Calculated properties

According to scalar-relativistic ωB97M-V, the Al + V system (two neutral atoms in free space) (most stable electronic state found, E = 0 for the dissociated atoms) (remark: not checked against measurements) has an interatomic potential energy U(r) at r = 0.15 Å of 10384.4 eV, an interatomic potential energy U(r) at r = 0.2 Å of 5932.8 eV, an interatomic potential energy U(r) at r = 0.25 Å of 3747.7 eV, an interatomic potential energy U(r) at r = 0.3 Å of 2563.1 eV, an interatomic potential energy U(r) at r = 0.35 Å of 1761.5 eV and an interatomic potential energy U(r) at r = 0.4 Å of 1227.1 eV.

According to scalar-relativistic PBE0, the Ta + Pt system (two neutral atoms in free space) (most stable electronic state found, E = 0 for the dissociated atoms) (remark: not checked against measurements) has an interatomic potential energy U(r) at r = 0.45 Å of 7506.8 eV, an interatomic potential energy U(r) at r = 0.5 Å of 5280.0 eV, an interatomic potential energy U(r) at r = 0.6 Å of 2664.7 eV, an interatomic potential energy U(r) at r = 0.7 Å of 1452.3 eV, an interatomic potential energy U(r) at r = 0.8 Å of 826.2 eV and an interatomic potential energy U(r) at r = 0.9 Å of 483.1 eV.

At the scalar-relativistic r2SCAN level, the O + Pt system (two neutral atoms in free space) (most stable electronic state found, E = 0 for the dissociated atoms) (remark: not checked against measurements; lacks spin-orbit coupling, which matters here) shows an interatomic potential energy U(r) at r = 1.4 Å of -0.563 eV and an interatomic potential energy U(r) at r = 1.5 Å of -3.235 eV.

According to scalar-relativistic ωB97M-V, an isolated pair of neutral Zn and Ba atoms (lowest electronic state found, relative to the separate atoms) (remark: not checked against measurements) has an interatomic potential energy U(r) at r = 0.7 Å of 776.3 eV, an interatomic potential energy U(r) at r = 0.8 Å of 466.2 eV, an interatomic potential energy U(r) at r = 0.9 Å of 282.8 eV, an interatomic potential energy U(r) at r = 1 Å of 176.8 eV, an interatomic potential energy U(r) at r = 1.1 Å of 114.7 eV and an interatomic potential energy U(r) at r = 1.2 Å of 76.70 eV.

At the scalar-relativistic CCSD(T) level, the Cs + Pb system (two neutral atoms in free space) (most stable electronic state found, E = 0 for the dissociated atoms) (remark: not checked against measurements) shows an interatomic potential energy U(r) at r = 1 Å of 399.1 eV and an interatomic potential energy U(r) at r = 1.1 Å of 260.5 eV.

At the scalar-relativistic ωB97M-V level, the H + I system (two neutral atoms in free space) (most stable electronic state found, E = 0 for the dissociated atoms) (remark: not checked against measurements) shows an interatomic potential energy U(r) at r = 0.6 Å of 75.21 eV, an interatomic potential energy U(r) at r = 0.7 Å of 45.58 eV, an interatomic potential energy U(r) at r = 0.8 Å of 27.10 eV, an interatomic potential energy U(r) at r = 0.9 Å of 15.27 eV, an interatomic potential energy U(r) at r = 1 Å of 7.706 eV and an interatomic potential energy U(r) at r = 1.1 Å of 2.923 eV.

According to scalar-relativistic CCSD(T), the I + Hf system (two neutral atoms in free space) (most stable electronic state found, E = 0 for the dissociated atoms) (remark: not checked against measurements; lacks spin-orbit coupling, which matters here) has an interatomic potential energy U(r) at r = 1.8 Å of 10.58 eV.

At the scalar-relativistic LDA level, the Rh + Xe system (two neutral atoms in free space) (most stable electronic state found, E = 0 for the dissociated atoms) (remark: not checked against measurements) shows an interatomic potential energy U(r) at r = 1.4 Å of 44.91 eV, an interatomic potential energy U(r) at r = 1.5 Å of 28.38 eV, an interatomic potential energy U(r) at r = 1.6 Å of 17.67 eV, an interatomic potential energy U(r) at r = 1.8 Å of 6.189 eV, an interatomic potential energy U(r) at r = 2 Å of 1.238 eV and an interatomic potential energy U(r) at r = 2.2 Å of -0.678 eV.

At the scalar-relativistic PBE0 level, the Be + Pb system (two neutral atoms in free space) (most stable electronic state found, E = 0 for the dissociated atoms) (remark: not checked against measurements; lacks spin-orbit coupling, which matters here) shows an interatomic potential energy U(r) at r = 1.4 Å of 10.81 eV, an interatomic potential energy U(r) at r = 1.5 Å of 7.033 eV, an interatomic potential energy U(r) at r = 1.6 Å of 4.344 eV, an interatomic potential energy U(r) at r = 1.8 Å of 1.098 eV, an interatomic potential energy U(r) at r = 2 Å of -0.433 eV and an interatomic potential energy U(r) at r = 2.2 Å of -1.043 eV.

According to scalar-relativistic LDA, the Mn + Re system (two neutral atoms in free space) (most stable electronic state found, E = 0 for the dissociated atoms) (remark: not checked against measurements) has an interatomic potential energy U(r) at r = 0.7 Å of 679.9 eV, an interatomic potential energy U(r) at r = 0.8 Å of 376.2 eV and an interatomic potential energy U(r) at r = 0.9 Å of 213.3 eV.

According to scalar-relativistic CCSD(T), an isolated pair of neutral Ne and Xe atoms (lowest electronic state found, relative to the separate atoms) (remark: the same calculation in r2SCAN missed its lab check on noble gases' repulsion below 80 eV) has an interatomic potential energy U(r) at r = 0.6 Å of 614.8 eV, an interatomic potential energy U(r) at r = 0.7 Å of 384.9 eV, an interatomic potential energy U(r) at r = 0.8 Å of 242.7 eV, an interatomic potential energy U(r) at r = 0.9 Å of 151.6 eV, an interatomic potential energy U(r) at r = 1 Å of 96.04 eV and an interatomic potential energy U(r) at r = 1.1 Å of 62.64 eV.

According to scalar-relativistic r2SCAN, the Rh + Cs system (two neutral atoms in free space) (most stable electronic state found, E = 0 for the dissociated atoms) (remark: not checked against measurements) has an interatomic potential energy U(r) at r = 1.4 Å of 41.70 eV, an interatomic potential energy U(r) at r = 1.5 Å of 25.43 eV, an interatomic potential energy U(r) at r = 1.6 Å of 14.93 eV, an interatomic potential energy U(r) at r = 1.8 Å of 3.886 eV, an interatomic potential energy U(r) at r = 2 Å of -0.310 eV and an interatomic potential energy U(r) at r = 2.2 Å of -1.510 eV.

According to scalar-relativistic r2SCAN, an isolated pair of neutral Sr and Sb atoms (lowest electronic state found, relative to the separate atoms) (remark: not checked against measurements) has an interatomic potential energy U(r) at r = 0.3 Å of 11333.7 eV, an interatomic potential energy U(r) at r = 0.35 Å of 7776.1 eV, an interatomic potential energy U(r) at r = 0.4 Å of 5382.2 eV, an interatomic potential energy U(r) at r = 0.45 Å of 3820.4 eV, an interatomic potential energy U(r) at r = 0.5 Å of 2809.2 eV and an interatomic potential energy U(r) at r = 0.6 Å of 1629.9 eV.

At the scalar-relativistic LDA level, the F + Cl system (two neutral atoms in free space) (most stable electronic state found, E = 0 for the dissociated atoms) (remark: not checked against measurements) shows an interatomic potential energy U(r) at r = 1.4 Å of -3.007 eV and an interatomic potential energy U(r) at r = 1.5 Å of -3.847 eV.

At the scalar-relativistic PBE0 level, the Zr + Pt system (two neutral atoms in free space) (most stable electronic state found, E = 0 for the dissociated atoms) (remark: not checked against measurements) shows an interatomic potential energy U(r) at r = 0.35 Å of 10486.3 eV, an interatomic potential energy U(r) at r = 0.4 Å of 7211.1 eV, an interatomic potential energy U(r) at r = 0.45 Å of 5045.7 eV, an interatomic potential energy U(r) at r = 0.5 Å of 3572.2 eV, an interatomic potential energy U(r) at r = 0.6 Å of 1921.8 eV and an interatomic potential energy U(r) at r = 0.7 Å of 1111.7 eV.

According to scalar-relativistic ωB97M-V, an isolated pair of neutral Cr and Co atoms (lowest electronic state found, relative to the separate atoms) (remark: not checked against measurements) has an interatomic potential energy U(r) at r = 1.1 Å of 32.92 eV, an interatomic potential energy U(r) at r = 1.2 Å of 18.75 eV, an interatomic potential energy U(r) at r = 1.3 Å of 10.96 eV, an interatomic potential energy U(r) at r = 1.4 Å of 6.814 eV, an interatomic potential energy U(r) at r = 1.5 Å of 4.332 eV and an interatomic potential energy U(r) at r = 1.6 Å of 2.937 eV.